Simulation summary

[r²SCAN] HfTa3C2 [P-3m1]: lattice constant a = 6.294 Å, lattice parameter c = 5.027 Å
[GGA-PBEsol] zinc-blende InSb [F-43m]: lattice constant a = 6.524 Å; vs measured: a = 6.479 Å (zincblende)
[r²SCAN] monoclinic Nb8Zr [C2/m, monoclinic]: lattice constant a = 10.54 Å, length of lattice vector b = 10.02 Å, lattice parameter c = 3.318 Å, mass per unit volume = 8.317 g/cm^3, average nearest-neighbor distance ⟨dNN⟩ = 2.798 Å, average bond length from Zr to its 8 closest atoms = 2.974 Å
[HSE] monoclinic Ba2LaTaO6 [C2/m, monoclinic]: lattice constant a = 10.51 Å, length of lattice vector b = 6.088 Å, lattice parameter c = 6.149 Å
[r²SCAN] tetragonal Fe5B2Si [I4/mcm, tetragonal], point defect Be_Si, 1 of 4 replaced: lattice constant a = 5.529 Å, lattice parameter c = 10.18 Å, avg. dopant–NN distance (10 neighbors) = 2.349 Å, ΔV/V (per-atom volumes) = -1.265 %
[r²SCAN] tetragonal HfCu2 [I4/mmm, tetragonal]: lattice constant a = 3.257 Å, lattice parameter c = 8.362 Å
[r²SCAN] orthorhombic Ti5Ga2Sn [Fmmm, orthorhombic]: lattice constant a = 9.708 Å, length of lattice vector b = 9.746 Å, lattice parameter c = 11.61 Å
[r²SCAN] D1a WNi4: lattice constant a = 5.689 Å, lattice parameter c = 3.517 Å, mass per unit volume = 12.21 g/cm^3, average nearest-neighbor distance ⟨dNN⟩ = 2.510 Å, average bond length from Ni to its 12 closest atoms = 2.524 Å; vs measured: a = 5.73, c = 3.533 Å (β, D1a MoNi4-type)
[r²SCAN] rhombohedral Ti2Nb4Co7 [R3m, rhombohedral], point defect Al_Ti (15-fold site), 1 of 8 replaced (remark: doubtful): lattice constant a = 4.848 Å, lattice parameter c = 25.79 Å, avg. dopant–NN distance (15 neighbors) = 2.887 Å, ΔV/V (per-atom volumes) = -1.018 %
[rev-vdW-DF2] monoclinic HfSn2S2Se4 [Cm, monoclinic]: lattice constant a = 13.98 Å, length of lattice vector b = 3.764 Å, lattice parameter c = 8.827 Å, mass per unit volume = 5.860 g/cm^3, average nearest-neighbor distance ⟨dNN⟩ = 2.645 Å, lattice angle β of the conventional cell = 103.8 deg
[r²SCAN] rhombohedral La8Bi3Te4Se [R-3m, rhombohedral], point defect Mo_Bi, 1 of 6 replaced: lattice constant a = 9.173 Å, lattice parameter c = 22.56 Å, avg. dopant–NN distance (6 neighbors) = 2.930 Å, ΔV/V (per-atom volumes) = -0.868 %
[HSE06+D3] monoclinic AsOF [P21/c, monoclinic]: lattice constant a = 5.165 Å, length of lattice vector b = 4.577 Å, lattice parameter c = 9.312 Å
[GGA-PBEsol] In4Sn [C2/m], Mg substituting for Sn, 1 in 6 (remark: doubtful: the k-mesh, or the interpolation on it, may be too coarse): lattice constant a = 9.536 Å, length of lattice vector b = 8.877 Å, lattice parameter c = 6.354 Å
[r²SCAN] Hf2TaS3Te3, two-dimensional structure: lattice constant a = 3.702 Å, length of lattice vector b = 19.23 Å, geometric thickness (center to center of the outermost atoms) = 3.851 Å
[GGA-PBEsol] B2 RhAl [Pm-3m, cubic], point defect Ru_Al, Ru doping level: 3.12%: lattice constant a = 2.975 Å, avg. dopant–NN distance (8 neighbors) = 2.637 Å, ΔV/V (per-atom volumes) = 0.315 %
[r²SCAN] monoclinic Sr2CaPt8Pd [C2/m, monoclinic]: lattice constant a = 9.416 Å, length of lattice vector b = 5.436 Å, lattice parameter c = 9.464 Å